With DFT-HSE06, we obtain for C₆H₁₇Cl₂N₃O₅Pt [P1̄, triclinic] a computed least direct gap of 4.05 eV, a computed band gap with spin-orbit coupling of 4.11 eV and a computed least direct gap with spin-orbit coupling of 4.11 eV. With DFT-r2SCAN, we obtain for La₆Pd₁₃Zn₄ [Im3̄m, cubic] an interband ε2 (3 eV) of 13 and an interband ε2 (5 eV) of 7.8.